Crystal; Symmetry; Case; Theory; Remark; low-frequency dielectric constant; experiment
TiO2; Fd-3m; -; GGA-PBEsol; -; 7.1; TiO2 (rutile, P42/mnm): static permittivity = 173 (single crystal, along the principal crystal axis)
ordered Ga0.4Al0.6P; No. 119; under 3 GPa pressure; GGA-PBE; -; 11.1; -
ordered WS0.5Se1.5; No. 156; under biaxial strain of -0.75% in the (0001) plane; PBE+D3(BJ); -; 13.0; -
monoclinic HfO2; P21/c; at 6 GPa; GGA-PBEsol; -; 16.8; HfO2 (monoclinic, P21/c) at ambient pressure: static permittivity = 18 (298 K, approximate)
cubic rubidium selenide; -; under biaxial strain of +1.6% in the (110) plane; GGA-PBE; -; 6.7; -
half-Heusler FeTaSb; -; under biaxial strain of +1% in the (001) plane; GGA-PBEsol; -; 36.4; -
InBN2; P3m1; -; GGA-PBEsol; doubtful; 22.9; -
GaSc3YN5; No. 160; -; GGA-PBE; doubtful; 63.7; -